1. Al8PAs6Sb [Pmm2], Te-on-Sb substitution (Te(Sb)), 1 out of 4: PBEsol calculated largest energy gap near the Fermi level 0.885 eV, calculated ε(lowest unoccupied) − ε(highest occupied) 0.000 eV
2. KBiTe2 [R-3m], (10-10) slab, 6.5 Å thick film: PET-OMat-S (machine-learned potential) surface energy per unit area 0.43 J/m2
3. RbNbCl6 [R-3], (11-20) surface, 9.4 Å film: r²SCAN ionization potential (IP) 7.83 eV
4. PdCuGaO4 [Imma]: r2SCAN+D3(BJ)-ATM calculated ε(lowest unoccupied) − ε(highest occupied) 0.194 eV
5. LaAuSi [P-6m2], (11-20) slab, 6.5 Å thick film: MS1 electronic density of states near the Fermi level (within about 0.2 eV) 0.580 states/eV per atom
6. Hf2Zr2TiSe10 [Cm], 2D sheet, number of layers: 1: r²SCAN EA 5.31 eV
7. InAl3P3Sb [R3m], Si substituting for Al (next to 4 P), 1 in 12: optPBE-vdW substitutional energy 2.07 eV
8. IrRhGe4 [I41/amd], (110) slab, 8.3 Å thick film: PBEsol surface energy per unit area 1.20 J/m2
9. Co3Ni2Cu5 [P3m1], Fe substituting for Cu (site 1 of 5), 5% Fe: r²SCAN electronic density of states near the Fermi level (within about 0.4 eV) 0.697 states/eV per atom, spin polarization P close to the Fermi level -56.33 %, cell spin magnetic moment 29.59 μ_B, largest single-site spin moment (m_max) 3.058 μ_B
10. MoRu2Al [P4/mmm]: r2SCAN+SOC (remark: doubtful: it includes the strain energy of another functional's geometry) formation enthalpy -0.40 eV atom⁻¹
11. Cd4MgZn3S2Te6 [Cm]: BEEF-vdW (remark: doubtful: it includes the strain energy of another functional's geometry) formation enthalpy -0.53 eV atom⁻¹
12. Sc4GaAl3N8 [Cm], C-on-N substitution (C(N)) (site 6 of 8), 1 out of 24: PBEsol calculated ε(lowest unoccupied) − ε(highest occupied) 0.351 eV